tetragonal Pt8Ni(100) (space group No. 139), film thickness 8.2 Å
functional: PBEsol
density of states within about 0.2 eV of the Fermi level: 1.899 states/eV per atom
spin polarisation near the Fermi level: -19.61 %
largest spin moment on one atom: 0.756 μB

rhombohedral Mn3Ga4(10-11) (space group No. 166), film thickness 3.5 Å
functional: HSE06
remark: doubtful
density of states within about 0.2 eV of the Fermi level: 0.327 states/eV per atom
spin polarisation near the Fermi level: 19.89 %

triclinic Cd2Zn5Te7 (space group No. 1), Hg_{Zn} defect (site 2 of 5), on 1 of 10 sublattice sites
functional: AM05
remark: doubtful: it includes the strain energy of another functional's geometry
substitution energy: 0.51 eV

orthorhombic Pd3In2As(100) (space group No. 36), film thickness 17.4 Å
functional: r2SCAN
remark: doubtful: the cells may differ in a second way, such as a distortion that only some of them made, so their differences needn't come from the stated change
work function: 4.21 eV

orthorhombic Ti15In6Bi2As (space group No. 69)
functional: HSE06
remark: doubtful: it includes the strain energy of another functional's geometry
energy of mixing from Ti5In2Bi and Ti5In2As in the I4/mmm structure: 2.905 meV/atom

monoclinic Fe2Ir(110) (space group No. 12), film thickness 7.9 Å
functional: HSE06
work function: 4.30 eV

orthorhombic Ca2IrNi4Sb3 (space group No. 21), Ag_{Ni} defect (site 3 of 3), on 1 of 12 sublattice sites
functional: HSE06
density of states within about 0.4 eV of the Fermi level: 0.537 states/eV per atom

rhombohedral CdAlSbS (space group No. 160)
functional: N12
calculated band gap: 0.36 eV

orthorhombic InGaTe3 (space group No. 36)
functional: rev-vdW-DF2
remark: doubtful
extinction coefficient at 193 nm: 2.186

cubic MgPtIn(110) (space group No. 216), film thickness 13.4 Å
functional: mBEEF
work function: 4.14 eV

tetragonal YbCuAs2(100) (space group No. 129), film thickness 3.9 Å
functional: r2SCAN
remark: doubtful
surface energy: 0.84 J/m²

ScCoTiSi2 (space group C2/m)
functional: r2SCAN
shortest distance between two atoms: 2.219 Å

monoclinic Sr2Ag2ZrS5 (space group No. 12), neutral Zr_{Sr} defect, 30-atom host supercell
functional: GW (G0W0 from r²SCAN)
calculated gap between filled and empty levels: 0.914 eV

orthorhombic BaSr2Pd(001) (space group No. 63), film thickness 10.4 Å
functional: HSE12s
remark: doubtful: it includes the strain energy of another functional's geometry
surface energy: 0.33 J/m²

monoclinic Y2Pt2In3(110) (space group No. 12), film thickness 11.9 Å
functional: HISS+SOC
remark: doubtful: it includes the strain energy of another functional's geometry
surface energy: 1.34 J/m²

tetragonal NbNi8(100) (space group No. 139), film thickness 15.0 Å
functional: PBEsol
density of states within about 0.2 eV of the Fermi level: 1.398 states/eV per atom
spin polarisation near the Fermi level: -44.33 %
largest spin moment on one atom: 0.589 μB

tetragonal Zr8Sn (space group No. 139)
functional: LDA
density of states within about 0.2 eV of the Fermi level: 1.036 states/eV per atom

orthorhombic Ca2CdSb2(100) (space group No. 36), film thickness 9.2 Å
functional: PBEsol+D3(BJ)
ionization potential: 4.10 eV

PtCu2Al (space group F-43m)
functional: PBEsol
remark: without LO-TO splitting
top optical phonon: 288 cm⁻¹

trigonal MgCd3SeTe3(11-20) (space group No. 156), film thickness 4.5 Å
functional: LDA
electron affinity: 3.36 eV

Sn5STe4 (space group C2/m), neutral Sn vacancy (site 3 of 3), 30-atom cell, from the pure elements
functional: HSE06
remark: doubtful: it includes the strain energy of another functional's geometry
defect formation energy: 0.60 eV

cubic HfFeRhIn (space group No. 216), Si_{In} defect, on 1 of 8 sublattice sites
functional: r2SCAN
density of states within about 0.4 eV of the Fermi level: 0.524 states/eV per atom

tetragonal CaMnIrGe2(100) (space group No. 119), film thickness 4.0 Å
functional: HSE06
density of states within about 0.2 eV of the Fermi level: 0.457 states/eV per atom
spin polarisation near the Fermi level: 15.67 %
largest spin moment on one atom: 4.283 μB

tetragonal Ti3Co5B2 (space group No. 127)
functional: HSE06
density of states within about 0.4 eV of the Fermi level: 0.299 states/eV per atom